Computed values

Q: What does HSE06-D3(BJ)//r2SCAN+rVV10 give for the reaction O-H* + ZrCl4 → O-ZrCl3* + HCl (first ligand exchange) on β-phase Ga2O3(010) surface after hydroxylation, with areal densities of 5.8 nm⁻² for terminal OH and 5.8 nm⁻² for bridging OH (A = 1.37 nm² per surface cell) (remark: r2SCAN+rVV10 missed its lab check on barriers; other bonds change too; the path ends above the lowest product, and the step's own rise may be far lower)?
A: The overall barrier height, largest energy difference between any state and a later, higher one, counting desorption is 0.98 eV.

Q: What does rev-vdW-DF2 give for inward diffusion of N at the stepped Mo(321) surface (the most weakly bound atom of an adsorbed layer of 5.4 N atoms/nm² (3 per cell), with the others left on the surface, from its most stable site up to 2.15 Å deep to that 2.15 to 4.3 Å deep) (remark: not checked against measurements)?
A: The overall energy barrier without zero-point correction is 1.62 eV, the ZPE correction to the activation energy is -0.02 eV and the pre-exponential factor at 300 °C is 7.6e+12 s⁻¹.

Task: estimate the rev-vdW-DF2//r2SCAN+rVV10 result for the ligand transfer F* + Al(C2H5)3 → C2H5* + AlF(C2H5)2, which hands C2H5 to a top Ga atom (originally bonded to 5 F) on fivefold-coordinated site on GaF3(01-12) (surface area of 2.01 nm² per cell) (remark: r2SCAN+rVV10 missed its lab check on barriers; a lower path may exist; a more strongly bound state lies off this path).
Answer: maximum energy climb along the path through desorption, from any state to a later one 1.76 eV

Task: estimate the ωB97M-V//r2SCAN+rVV10 result for the reaction O-H* + Ru(EtCp)2 → O-Ru(EtCp)* + EtCpH (first ligand exchange) on monoclinic HfO2(-111) with hydroxyl coverages of 2.3 OH/nm² (terminal) and 2.3 OH/nm² (bridging) (A = 1.31 nm² per surface cell) (remark: r2SCAN+rVV10 missed its lab check on barriers; the path ends above the lowest product, and the step's own rise may be far lower; the reference surface relaxed to a lower form).
Answer: overall barrier height, largest energy difference between any state and a later, higher one, counting desorption 3.21 eV